Relaxed structures from a DFT study of Sb on In's site in InP (F-43m)

They can include metastable forms and reference structures, such as a clean host or a free molecule. Learned potentials proposed many of the starting structures, and made any amorphous part.

A periodic cell (In107P108Sb), relaxed in HSE06:
216
Lattice="0 0 17.7201 0 17.7203 0 -17.7203 0 0" pbc="T T T"
In -8.858 2.952 0.002
In -11.812 17.718 0.002
P -4.35 13.21 1.353
P -7.415 16.276 1.445
P -16.241 1.48 1.475
P -10.34 1.48 1.479
P -4.425 1.486 1.477
P -13.29 4.43 1.475
P -7.383 4.432 1.477
P -1.473 4.434 1.475
P -16.237 7.377 1.473
P -10.34 7.381 1.475
P -4.43 7.385 1.475
P -13.294 10.334 1.475
P -7.387 10.336 1.473
P -1.458 10.318 1.47
P -16.245 13.29 1.475
P -10.346 13.285 1.477
P -13.292 16.244 1.477
P -1.475 16.247 1.473
In -2.935 11.795 2.937
In -14.768 0.002 2.953
In -8.873 0.013 2.971
In -2.912 0.046 2.95
In -17.702 2.972 2.952
In -11.818 2.957 2.955
In -5.905 2.96 2.954
In -14.764 5.904 2.952
In -8.862 5.908 2.953
In -2.952 5.909 2.952
In -17.709 8.849 2.952
In -11.832 8.842 2.952
In -5.909 8.86 2.951
In -14.769 11.812 2.952
In -8.906 11.772 2.951
Sb -5.878 14.738 2.983
In -11.82 14.766 2.955
In 0 14.769 2.951
P -13.294 1.48 4.43
P -7.383 1.486 4.435
P -1.447 1.507 4.437
P -16.237 4.441 4.435
P -10.34 4.434 4.43
P -4.428 4.433 4.431
P -13.301 7.377 4.435
P -7.385 7.385 4.43
P -1.478 7.386 4.43
P -16.246 10.338 4.43
P -10.367 10.308 4.437
P -4.436 10.347 4.424
P -13.293 13.289 4.431
P -1.486 13.296 4.424
P -16.245 16.245 4.43
P -10.346 16.243 4.435
P -7.508 13.21 4.51
P -4.35 16.368 4.51
In -17.715 0.005 5.91
In -11.821 0.005 5.91
In -5.91 0.046 5.948
In -14.767 2.957 5.909
In -8.865 2.961 5.91
In -2.95 2.96 5.91
In -11.817 5.907 5.909
In -5.908 5.909 5.908
In -0.001 5.911 5.908
In -14.771 8.861 5.908
In -8.865 8.855 5.91
In -2.958 8.866 5.902
In -11.82 11.81 5.91
In -5.923 11.795 5.925
In -0.006 11.818 5.902
In -14.769 14.768 5.908
In -8.906 14.77 5.948
In -2.935 14.783 5.925
P -16.241 1.481 7.387
P -10.339 1.479 7.384
P -4.423 1.507 7.412
P -13.29 4.43 7.387
P -7.385 4.434 7.386
P -1.474 4.435 7.386
P -16.246 7.385 7.385
P -10.341 7.38 7.387
P -4.43 7.386 7.382
P -13.296 10.334 7.386
P -7.39 10.318 7.402
P -1.48 10.34 7.38
P -16.246 13.29 7.382
P -10.367 13.283 7.413
P -4.436 13.296 7.373
P -13.294 16.245 7.386
P -7.387 16.247 7.385
P -1.458 16.25 7.402
In -14.766 0.004 8.863
In -8.863 0.003 8.864
In -2.95 0.005 8.865
In -11.814 2.954 8.863
In -5.908 2.971 8.878
In 0.001 2.957 8.861
In -14.768 5.908 8.86
In -8.864 5.906 8.863
In -2.952 5.911 8.859
In -5.908 8.849 8.871
In -11.817 8.859 8.861
In -0.003 8.863 8.857
In -14.771 11.812 8.859
In -8.865 11.81 8.865
In -2.958 11.818 8.854
In -17.709 14.768 8.871
In -11.832 14.768 8.878
In -5.909 14.769 8.86
P -13.289 1.478 10.34
P -7.385 1.48 10.339
P -1.473 1.481 10.34
P -16.242 4.431 10.338
P -10.338 4.429 10.34
P -4.425 4.441 10.343
P -13.291 7.382 10.338
P -7.387 7.377 10.343
P -1.475 7.385 10.334
P -16.246 10.335 10.334
P -10.341 10.333 10.34
P -4.43 10.338 10.334
P -13.301 13.285 10.344
P -7.385 13.29 10.336
P -1.478 13.29 10.334
P -16.237 16.247 10.343
P -10.34 16.246 10.339
P -4.43 16.245 10.336
In -17.717 0.004 11.814
In -11.812 0.002 11.817
In -5.907 0.002 11.812
In -14.766 2.955 11.814
In -8.862 2.952 11.817
In -2.951 2.957 11.813
In -11.815 5.906 11.814
In -5.908 5.904 11.816
In 0.001 5.908 11.812
In -14.768 8.86 11.812
In -8.864 8.857 11.814
In -2.952 8.861 11.809
In -11.817 11.811 11.813
In -5.908 11.812 11.811
In -0.001 11.812 11.809
In -14.764 14.768 11.816
In -8.862 14.767 11.812
In -2.952 14.768 11.811
P -16.24 1.478 13.291
P -10.335 1.475 13.294
P -4.429 1.48 13.286
P -13.289 4.429 13.291
P -7.385 4.43 13.29
P -1.473 4.43 13.29
P -16.242 7.382 13.289
P -10.338 7.38 13.291
P -4.425 7.377 13.279
P -13.29 10.333 13.29
P -7.385 10.334 13.286
P -1.474 10.334 13.285
P -16.237 13.285 13.279
P -10.34 13.29 13.286
P -4.428 13.289 13.287
P -13.29 16.246 13.29
P -7.383 16.244 13.288
P -1.473 16.245 13.286
In -5.908 8.842 14.748
In -17.702 14.768 14.748
In -14.763 0.002 14.768
In -2.949 0.005 14.759
In -17.717 2.954 14.765
In -11.812 2.952 14.768
In -5.905 2.957 14.763
In -14.766 5.906 14.765
In -8.862 5.903 14.768
In -2.951 5.907 14.763
In -11.814 8.857 14.766
In 0.001 8.859 14.763
In -14.767 11.811 14.763
In -8.865 11.81 14.759
In -2.95 11.81 14.76
In -11.817 14.766 14.763
In -5.905 14.766 14.76
In -8.858 17.718 14.768
P -13.286 1.475 16.245
P -7.38 1.48 16.24
P -1.476 1.479 16.241
P -16.24 4.429 16.242
P -10.335 4.426 16.245
P -4.429 4.434 16.24
P -13.289 7.38 16.242
P -7.385 7.381 16.24
P -1.473 7.38 16.239
P -16.24 10.333 16.239
P -10.339 10.336 16.241
P -4.423 10.308 16.213
P -13.294 13.29 16.24
P -7.383 13.285 16.234
P -1.447 13.283 16.213
P -16.241 16.246 16.24
P -10.34 16.241 16.24
P -4.425 16.244 16.234
In -17.716 0.003 17.717
In -5.889 0.013 17.707
In -14.763 2.952 17.718
In -2.949 2.961 17.715
In -17.717 5.906 17.716
In -11.812 5.903 17.718
In -5.907 5.908 17.718
In -14.766 8.857 17.716
In -8.863 8.856 17.717
In -2.95 8.855 17.715
In -17.715 11.81 17.715
In -11.821 11.81 17.715
In -5.909 11.772 17.674
In -8.873 14.749 17.707
In -14.768 14.767 17.718
In -2.912 14.77 17.674
